{"formula": "Co1 S1 Se1", "sg": "P213", "case": "P_{S} defect, on 1 of 8 sublattice sites", "xc": "PBEsol", "DOS near EF (about ±0.4 eV) [states/eV per atom]": 0.685}
{"formula": "niobium molybdenum nitride NbMoN2", "sg": "P63/mmc", "xc": "PET-MAD-S 1.6 (machine-learned potential)", "Voigt–Reuss–Hill shear modulus [GPa]": 187.7, "Young's modulus (Voigt–Reuss–Hill average) [GPa]": 457.1, "elastic tensor component C11 [GPa]": 447.1, "elastic tensor component C12 [GPa]": 158.6, "elastic tensor component C13 [GPa]": 153.3, "elastic tensor component C33 [GPa]": 627.2}
{"formula": "Po2 S1 Se1 Zn4", "sg": "I-42m", "xc": "PBEsol", "elastic tensor component C44 [GPa]": 28.86, "highest zone-center phonon frequency of the computed cell [cm^-1]": 267.7, "Poisson's ratio (Hill)": 0.317, "vL (polycrystal) [km s⁻¹]": 3.615, "polycrystalline shear wave velocity [km s⁻¹]": 1.872, "Debye temperature ΘD from the average sound velocity [K]": 211.9}
{"formula": "scandium zinc antimonide Sc6ZnSb2", "sg": "P-62m", "xc": "HSE06", "remark": "doubtful: it includes the strain energy of another functional's geometry", "ΔEf [eV atom⁻¹]": -0.66}